With r2SCAN meta-GGA, we obtain for the 20 O atoms (those within 4 Å of the defect) at an O vacancy with one H 3.6 Å away (charge -1; as H on metal; the missing O was bonded to 2 In and 1 Zn; the metals nearest to the vacant site are Zn at 1.4 Å, Ga at 1.5 Å, In at 2.4 Å, Zn at 2.9 Å and Zn at 3.5 Å) in amorphous phase of InGaZnO4 (3 K/ps quench) (remark: not checked against measurements; a learned potential made the glass; metals trap two of the electrons, and in HSE06 such forms are almost never as stable as charge +1; without the cell's charged background, about 0.2 eV higher per unit of positive charge) an average initial-state O 1s core-level binding energy shift relative to the same atoms in the defect-free structure of -0.04 eV.

Calculations on HBr adsorbed on fluorinated wurtzite ZnO(0001), with 5.6 bridging F per nm² (coverage 0.92 per nm², reacted: split into Br (on Zn) and H (on O), 1 Br-H bond opened) with ωB97M-V//r2SCAN+rVV10 (remark: not checked against measurements; the slab has an unscreened polarization field) yield a reactive adsorption energy from the gas (negative if exothermic) of -1.60 eV.